Simulation summary

According to PBEsol on HSE06 geometries, a vacancy of In next to a vacancy of O in InGaZnO4 [P2/m] (Ga and Zn ordered in rows, charge 0, spin 1/2, on the In site with 6 O at a mean 2.19 Å and the O site with 3 In and 1 Zn at a mean 2.12 Å, about Cs symmetry, nucleus: In with 6 O at 2.15 to 2.21 Å, 3.82 Å from the atom with the most spin) has a quadrupole coupling eQVzz/h of ¹¹⁵In of 141 MHz and a net spin on the atom (in its Voronoi cell) of 0.000 electrons.
According to PBEsol on HSE06 geometries, Mn$_\text{In}$ in cubic In$_{2}$O$_{3}$ (charge 0, spin 2, on the In site with 6 O at a mean 2.19 Å, about C2 symmetry, nucleus: In with 6 O at 2.14 to 2.25 Å, 3.39 Å from the atom with the most spin, mean of 2 alike) has a quadrupole coupling eQVzz/h of ¹¹⁵In of -124 MHz and a net spin on the atom (in its Voronoi cell) of 0.005 electrons.